Calculated properties

BaNbNiAs$_{2}$ (space group I$\bar{4}$m2) by TASK => N(E) within ~0.4 eV of E$_{F}$ 0.577 states/eV per atom
CaTi$_{2}$Ir$_{2}$ (space group I4/mmm), (100)-oriented surface, 4.2 Å thin film by DFT-PBEsol => work function Φ 3.46 eV
LiSc$_{2}$NbN$_{4}$ (space group Fmm2), oxygen substituting for nitrogen ($\mathrm{O_{N}}$) (next to 1 Li, 1 Nb and 4 Sc), 1 out of 16 by DFT (r2SCAN) => substitution energy E$_{sub}$ -2.73 eV
CdSb$_{6}$S$_{8}$I$_{4}$ (space group P$\bar{1}$), neutral antimony monovacancy ($\mathrm{V_{Sb}}$) (site 2 of 3), 38-atom supercell, elemental reference states by SevenNet-0 (machine-learned potential) => defect formation energy 1.45 eV
Y$_{2}$Pd$_{2}$Al (space group P4/mbm), (101)-oriented surface, 11.7 Å thin film by DFT (r2SCAN) => work function Φ 3.15 eV
VW2MoSi8 (space group P4/mmm) by DFT-PBEsol => N(E) within ~0.4 eV of E$_{F}$ 0.232 states/eV per atom
LaGa$_{4}$Al (space group Cmcm), (110)-oriented surface, 12.9 Å thin film by hybrid DFT (HSE06) => theoretical band gap E$_{g}$ 0.00 eV
V$_{4}$MoPt$_{5}$ (space group P4/mmm), gold substituting for platinum ($\mathrm{Au_{Pt}}$) (site 2 of 3), 20% Au-doped by optB88-vdW => N(E) within ~0.4 eV of E$_{F}$ 0.911 states/eV per atom
HgPF$_{6}$Br, 2D sheet by SG4 (remark: doubtful) => ionization potential (IP) 9.79 eV
Ca$_{5}$RhPd$_{4}$ (space group P4/mmm), (110)-oriented surface, 9.9 Å thin film by DFT (r2SCAN) => N(E) within ~0.2 eV of E$_{F}$ 0.371 states/eV per atom
Pt$_{6}$CuIn (space group P4/mmm), neutral platinum-on-indium antisite ($\mathrm{Pt_{In}}$), 32-atom supercell, elemental reference states by DFT (LDA) (remark: doubtful: it includes the strain energy of another functional's geometry) => defect formation energy 1.44 eV
Sr2Pd3InSn4 (space group P-4m2) by r2SCAN+D3(BJ) => N(E) within ~0.4 eV of E$_{F}$ 0.406 states/eV per atom